Simulation summary

GGA-PBEsol gives ordered Sn0.25Ge0.5Si0.25O2 [Cmmm] a reciprocal of the direction-averaged inverse hole effective mass of 1.380 m_e, a G_VRH of 130.2 GPa, a Young's modulus (Voigt–Reuss–Hill average) of 328.4 GPa, an isotropic Poisson ratio (VRH) of 0.261 and a polycrystalline longitudinal sound velocity of 8.188 km s⁻¹.
r²SCAN predicts that K2PdF3Br [Amm2] (remark: doubtful) has a reciprocal of the direction-averaged inverse hole effective mass of 1.612 m_e.
SOGGA predicts that Cd7S4TeSe2 [Cm] has a reciprocal of the direction-averaged inverse hole effective mass of 0.242 m_e and a mixing enthalpy with respect to Imm2 Cd7S4Se3 and Imm2 Cd7S4Te3 of 1.268 meV/atom.
GGA-PBEsol gives ordered Sr0.5Ca0.5O2 [P2/c] a reciprocal of the direction-averaged inverse hole effective mass of 1.482 m_e, a G_VRH of 40.06 GPa, a Young's modulus (Voigt–Reuss–Hill average) of 104.0 GPa, a maximum phonon frequency at Γ (simulation cell) of 886.2 cm^-1, a mixing enthalpy with respect to C2/c SrO2 and C2/c CaO2 of 12.21 meV/atom and an isotropic Poisson ratio (VRH) of 0.298.
SOGGA gives TiSiC2 [R3m] a reciprocal of the direction-averaged inverse hole effective mass of 1.353 m_e, a G_VRH of 59.47 GPa, a Young's modulus (Voigt–Reuss–Hill average) of 161.7 GPa, an elastic constant C11 of 350.4 GPa and an elastic constant C12 of 117.3 GPa.
r²SCAN gives ordered AgGaS0.5Te1.5 [C2] a reciprocal of the direction-averaged inverse hole effective mass of 0.226 m_e.
r²SCAN gives Mg3HgZn4S8 [P3m1] a reciprocal of the direction-averaged inverse hole effective mass of 0.614 m_e.
TASK predicts that NaLiAgP [F-43m] has a reciprocal of the direction-averaged inverse hole effective mass of 0.237 m_e.